First-principles data

Within HSE06 hybrid DFT, BaSeBr (space group Immm) is found to have a theoretical lowest direct band-gap energy E_dir of 2.907 eV.

Within PBEsol+DMFT, the dysprosium copper nickel germanide DyCuNiGe2 (space group I-4m2) (uniaxial [100] strain of -4.5%) is found to have a maximum long-time d-shell magnetic moment in the paramagnetic phase of 0.055 Bohr magnetons, a largest instantaneous d-shell magnetic moment of 0.970 Bohr magnetons and a mass enhancement factor of 1.124.

Within DFT-LDA, the vanadium zirconium tantalum silicide VZr2TaSi4 (space group Pmmm) (under an applied pressure of 12 GPa) is found to have a density of electronic states g(E) within roughly 0.2 eV on either side of the Fermi level of 0.476 states/eV per atom.

Within HISS, the strontium zirconium tin oxide Sr2ZrSnO6 (space group Pmm2) (remark: doubtful) is found to have a hole effective mass (harmonic mean over directions) of 1.123 m_e.

V2CoNiSi2 (space group P-4m2) (+1% biaxial strain in the (001) plane) was studied in WC (remark: doubtful), where its spin polarization near EF equals 25.02 %.

AgGaP2SeS5 (space group P1) was studied in r2SCAN meta-GGA, where its effective mass of electrons equals 0.37 m_e.

Within r2SCAN meta-GGA, the barium lanthanum iridium oxide Ba2LaIrO6 (space group C2/m) ((001) in-plane biaxial strain of +0.5%) is found to have a cell volume per atom of 15.8 A^3/atom.

Zr5N4 (space group I4/m) was studied in SCAN+rVV10 (remark: doubtful: it includes the strain energy of another functional's geometry), where its formation energy equals -1.87 eV/atom.

the Cr-Sn compound CrSn2 (space group P6_222) ((0001) in-plane biaxial strain of +1.5%) was studied in r2SCAN meta-GGA, where its density of electronic states g(E) within roughly 0.2 eV on either side of the Fermi level equals 0.596 states/eV per atom, its spin polarization near EF equals 0.75 % and its maximum local spin moment equals 3.936 Bohr magnetons.

InZnI3 (space group C2/m) was studied in vdW-DF (remark: doubtful: it includes the strain energy of another functional's geometry), where its formation energy equals -0.91 eV/atom.

Li2MgZnN2 (space group R3m) was studied in mTASK, where its theoretical lowest direct band-gap energy E_dir equals 2.657 eV.

Within LAK, the niobium boride Nb3B4 (space group Immm) (shear strain of +1.5% between the [010] and [100] directions) is found to have a density of electronic states g(E) within roughly 0.2 eV on either side of the Fermi level of 0.274 states/eV per atom.

Sn3GeTe4 (space group Cmmm) was studied in TPSSh (remark: doubtful: it includes the strain energy of another functional's geometry), where its total energy with respect to the P2/c-ordered phase equals -5.721 meV per atom.

Within r2SCAN meta-GGA, the cesium rubidium lanthanum oxide CsRbLa2O4 (space group P-6m2) is found to have a bulk elastic modulus of 71 GPa.

the Pd-Cu-Ga compound PdCuGa2 (space group P4/mmm) was studied in HSE03, where its softest optical mode frequency at q = 0 (negative if unstable) equals 84.55 cm⁻¹.

Within GGA-PBEsol, sodium bismuth titanate (space group C2/m) is found to have a cell volume per atom of 15.2 A^3/atom.